- LaAuSi (P-6m2): r2SCAN R at λ = 450 nm 37 %, R at λ = 550 nm 39 %, R at λ = 633 nm 36 %, R at λ = 650 nm 38 %
- Hf2ZrCo3 (Cmmm): r2SCAN formation energy -0.38 eV/atom
- Ti2Ta3Al3 (Pmmm): r2SCAN V/N 16.7 Å³ per atom
- NaPaSe$_2$S (Cmcm, orthorhombic): r2SCAN+rVV10 occupied S 3p band center relative to the valence band maximum -1.97 eV
- Ta$_4$VS$_8$ (P6$_3$/mmc, hexagonal): r2SCAN shortest V–S bond length 2.44 Å, shortest Ta–S bond length 2.45 Å
- Sr$_2$IrCuC (P4/mmm, tetragonal): r2SCAN shear modulus 35.6 GPa, Young's modulus E 91.3 GPa, ν 0.28, volumetric mass density 6.44 g cm⁻³, incompressibility K 61.5 GPa, universal anisotropy index A^U 5.1
- La$_3$Ga$_2$CrO$_9$ (P$\bar{3}$m1, trigonal): HSE06 maximum magnitude of the atomic-sphere moment μ(Cr) 2.37 μB
- orthorhombic perovskite TmNiO$_3$: r2SCAN+U Ni local moment (4f moments not included) 1.13 μB
- Pd$_5$Ag$_2$ (R$\bar{3}$m, rhombohedral): r2SCAN orbital-resolved DOS at E$_F$ for Pd 4d (eV⁻¹ per Pd atom) 1.13, orbital-resolved DOS at E$_F$ for Ag 4d (eV⁻¹ per Ag atom) 0.13
- Ca$_5$Si$_7$ (P$\bar{6}$2m, hexagonal): r2SCAN (remark: metallic, and in good metals electrons carry most of the heat) B/G 1.73, P-wave velocity V$_P$ 6.70 km/s, v$_t$ 3.83 km/s, average elastic wave velocity v$_m$ 4.25 km/s, Debye characteristic temperature 449 K, κ$_L$,min 1.0 W/(m K)
- SrRuO$_3$ (P6$_3$mc, hexagonal): r2SCAN energy above the hull (EAH) 95 meV/atom, cohesive energy per atom 5.28 eV/atom, volumetric mass density 5.74 g cm⁻³; vs measured: SrRuO3 (orthorhombic, Pnma): density 6.484 g/cm³
- MgPd5Ga2 (I4/mmm): r2SCAN absorption cross section per particle volume (C$_{abs}$/V) for a small sphere immersed in water, 400 to 700 nm 17 μm²/μm³, absorption cross section per particle volume (C$_{abs}$/V) for a small sphere immersed in water, 700 to 1350 nm 3.1 μm²/μm³